DFT results

orthorhombic AuVMoC$_2$ (space group Pnnm, orthorhombic)
functional: DFT (PBE)
net spin moment: 0.02 μB/atom

orthorhombic GaAl$_2$As$_3$ (space group Cmcm, orthorhombic)
functional: DFT (PBE)
cell volume per atom: 22.9 Å³ per atom

cubic Fe$_3$In (space group Pm$\bar{3}$m, cubic)
functional: rSCAN
cell volume per atom: 13.8 Å³ per atom

monoclinic Y$_3$InGa$_3$AlN$_8$ (space group Pm, monoclinic), uniaxial [001] strain of +1%
functional: DFT (PBE)
longest In–neighbour distance in the first coordination sphere: 2.198 angstrom
average transverse strain: -0.377 %

hexagonal ordered Ta$_{0.5}$Nb$_{0.5}$Co$_3$ (space group P$\bar{6}$m2, hexagonal)
functional: DFT (PBEsol)
remark: doubtful: the k-mesh, or the interpolation on it, may be too coarse
electronic density of states near the Fermi level (within about 0.2 eV): 0.936 states/eV per atom

CuMgO2 (space group P4mm)
functional: rev-vdW-DF2
mass per unit volume: 3.796 g cm⁻³
average nearest-neighbor distance: 1.962 angstrom
unit-cell edge length a: 3.903 angstrom
lattice constant c: 10.32 angstrom
average of the 4 shortest interatomic distances from the Cu site: 1.963 angstrom

trigonal Ti$_2$ZrS$_6$ (space group P$\bar{3}$m1, trigonal)
functional: DFT-LDA
G$_{VRH}$: 35.03 GPa
Hill-averaged Young's modulus: 84.39 GPa
single-crystal elastic constant C11: 145.5 GPa
single-crystal elastic constant C12: 27.41 GPa
single-crystal elastic constant C13: 13.47 GPa
single-crystal elastic constant C33: 64.82 GPa

orthorhombic Ni$_2$GeO$_4$F$_2$ (space group Pnma, orthorhombic)
functional: DFT (PBEsol)
formation energy: -1.31 eV per atom

2H-TaS$_2$ (space group P6$_3$/mmc, hexagonal), 1.5 GPa
functional: optB88-vdW
minimum optical phonon frequency ω$_{min}$ at the Γ point (imaginary modes negative): 24.73 1/cm

orthorhombic HfWSiPd (space group Pmmm, orthorhombic), 10 GPa
functional: DFT (PBE)
remark: without LO-TO splitting
maximum zone-center phonon frequency (no LO-TO splitting): 298 1/cm

Ni2ZnCu (space group Fm-3m)
functional: revPBE
formation energy: -0.10 eV per atom

monoclinic Cd$_5$HgS$_6$ (space group Cm, monoclinic), under biaxial strain of +1.5% in the (001) plane, other dimensions fixed
functional: PET-OMat-S+D3(BJ) (machine-learned potential)
E(ε) − E(0): 4.592 meV per atom
average in-plane stress (σ$_{xx}$ + σ$_{yy}$)/2 (tensile > 0): 1.877 GPa

monoclinic V$_3$Sn$_2$O$_9$ (space group Cc, monoclinic)
functional: r2SCAN meta-GGA
net spin moment: 0.07 μB/atom

monoclinic Ga$_3$AsP$_2$O$_{12}$ (space group C2, monoclinic)
functional: r2SCAN meta-GGA
unit-cell edge length a: 8.637 angstrom
lattice parameter b: 4.893 angstrom
lattice constant c: 11.21 angstrom
mass per unit volume: 3.770 g cm⁻³
average nearest-neighbor distance: 1.624 angstrom
angle β between the conventional lattice vectors a and c: 90.16 °

HfTi2VSe8 (space group P2/m)
functional: DFT (PBE)
remark: doubtful: the average over energy may be far from the value at the Fermi level itself, and can even change the other way
electronic density of states near the Fermi level (within about 0.4 eV): 0.387 states/eV per atom

monoclinic ordered ZnSnP$_{1.5}$As$_{0.5}$ (space group C2, monoclinic)
functional: DFT (PBE)
cell volume per atom: 24.2 Å³ per atom

CoNi (space group P63/mmc), on the lattice of CoCu
functional: r2SCAN meta-GGA
net spin moment: 1.25 μB/atom
measured: unstrained Co0.5Ni0.5 (alloy, Fm-3m): saturation moment per atom = 1.14 μB

monoclinic ZrVC$_2$ (space group C2/m, monoclinic)
functional: RPBE
electronic density of states near the Fermi level (within about 0.2 eV): 0.456 states/eV per atom

trigonal ordered Sn$_{0.5}$Ge$_{0.25}$Si$_{0.25}$ (space group P3m1, trigonal), (0001)-plane biaxial strain: +1.5%
functional: LAK
cell volume per atom: 30.2 Å³ per atom

monoclinic ordered Hf$_{0.5}$Ti$_{0.5}$S$_2$ (space group P2$_1$/m, monoclinic)
functional: PBEsol+U
CBM effective mass: 0.43 m_e

Zn5S4Te (space group I-4m2), +1.5% biaxial strain in the (001) plane
functional: LAK
direction-averaged hole mass m$_h$ (harmonic mean): 0.502 m_e

monoclinic Hf$_2$Si$_2$SO$_7$ (space group Cm, monoclinic), [100]–[010] shear strain: +5.4%
functional: MACE-MPA-0 (machine-learned potential)
E(ε) − E(0): 4.992 meV per atom
stress in shear: 2.357 GPa

monoclinic RuNiGe$_2$ (space group P2$_1$, monoclinic)
functional: DFT (PBE)
cell volume per atom: 13.8 Å³ per atom

GdYGe2 (space group Amm2), +0.5% biaxial strain in the (100) plane
functional: DFT (PBEsol)
unit-cell edge length a: 3.908 angstrom
lattice parameter b: 4.295 angstrom
lattice constant c: 10.72 angstrom
mass per unit volume: 7.227 g cm⁻³
average nearest-neighbor distance: 2.807 angstrom
distance from gadolinium to the closest atom in its first coordination shell: 2.964 angstrom